Computed values

Ge₂InTe₃ (Immm) by r2SCAN+rVV10 => formation energy -0.1 eV per atom